First-principles data

With r²SCAN, initial state alone, we obtain for Al7In5N7 (space group No. 156) (element: N) a mean initial-state N 1s core-level binding energy of 395.46 eV and an initial-state ΔEB of N 1s (max − min over sites) of 1.04 eV.